DFT results

We ran HSE06 hybrid DFT on O vacancy with added F near the amorphous HfO2/amorphous SiO2 interface (model 2) (1.0 Å deep in a-HfO2, measured from interface 1) (remark: one site in one model; a lower structure may be missing; not checked against measurements) and found that its fluorine binding energy with respect to interstitial F 6.0 Å into amorphous HfO2 (positive = bound), Fermi level at the valence-band maximum of amorphous HfO2 is 2.19 eV and its Eb(F) referenced to F interstitial 6.0 Å inside a-HfO2, bound > 0, EF = midgap of a-HfO2 is 2.19 eV.
When the etch step CHF3(g) → CHF2 (on 1 O and 1 Ru) + F (on 1 Ru) (CHF3 breaking its C-F bond) on unpassivated RuO2(110) surface (1.18 nm² slab cell) is calculated with rev-vdW-DF2//r2SCAN+rVV10 (remark: not checked against measurements; its electronic state is in doubt; r2SCAN+rVV10's magnetism here may be an artefact), the initial-state adsorption energy E_ads (negative values indicate binding) is -0.59 eV and the energy of reaction, separated reactants to product is -1.76 eV.
We ran rev-vdW-DF2 on AlH(CH3) on Al-terminated Al3Ti(110) with 3.6 preadsorbed CH3CH(CH3)O per nm² (slab cell with a surface area of 1.4 nm²) (remark: the layer rearranges into a higher form than its reference, and a lower one may exist) and found that its shortest Al-Al bond length at the adsorbate/surface interface is 2.66 Å, its minimum adsorbate–surface Al–Ti distance is 2.83 Å, its minimum adsorbate–surface H–Al distance is 1.74 Å, its adsorbate Al–C bond length is 1.99 Å, its largest C-H bond length inside the adsorbate is 1.11 Å and its adsorbate Al–H bond length is 1.82 Å.
We ran harmonic transition-state theory on rev-vdW-DF2 on AlCl3* → AlCl2* + Cl* over Al-terminated RuAl(100) in the presence of 2.5 acetylacetonate (acac) per nm² (1.61 nm² cell, acac: acetylacetonate) (remark: this method missed its lab check on clean surfaces' barriers; the saddle has no imaginary mode on a rigid slab; any barrier to entering the layer is left out; may be too fast, as any rise to the separated fragments isn't counted) and found that its base-10 logarithm of the reaction probability per incident gas molecule at 300 °C, if not blocked by the layer is 0.0.
We ran ωB97X-D3(BJ) on the gas-phase oxidative addition Rh(EtCp)(CO) + H2O → RhH(EtCp)(OH)(CO) and found that its entropy change from separated reactants to the transition state on the singlet potential energy surface at 298 K and 1 bar is -158.5 J/(mol K) and its vibrational zero-point component of Δ‡H on the singlet PES referenced to the separated reactants is 1.3 kJ/mol.
We ran r2SCAN on r2SCAN+rVV10 geometries on a surface Si atom (bonded to H and 3 N; 0.3 Å below the adsorbate-free surface's top heavy atom) beside reacted SiH2(NEt2)2 (split into C8H21N2Si (on N and Si) and H (on Si)) on bare β-Si3N4(0001) (coverage 0.67 per nm²) (remark: the surface is metastable, as it has a lower form; other products may be lower) and found that its Bader effective charge of silicon in the ground state is 2.96 e and its atoms-in-molecules (AIM) charge on Si with the core vacancy present and its charge counted is 2.68 e.
We ran r2SCAN meta-GGA on Ru (P6_3/mmc) (under [2-1-13] uniaxial tensile stress) (remark: past the first instability in r2SCAN) and found that its lowest phonon frequency at 7.5% tensile strain (small-supercell wavevectors, translational modes excluded, negative if imaginary) is -3.58 THz and its lowest phonon frequency at 10% tensile strain (small-supercell wavevectors, translational modes excluded, negative if imaginary) is -4.63 THz.
When an O atom (bonded to 2 Ga and 1 Zn; 3.40 Å from the defect) at interstitial H (charge +1; as a hydroxyl; nearest metals Ga at 2.4 Å, Ga at 2.5 Å, Zn at 2.5 Å, Ga at 2.6 Å and Ga at 3.4 Å) in amorphous gallium zinc oxide with an atomic Ga:Zn ratio of 2:1 is calculated with HSE06 on r2SCAN geometries (remark: such values missed their lab check; a learned potential made the glass; includes a lasting rearrangement of the glass), the C_Q(¹⁷O) is 5.02 MHz.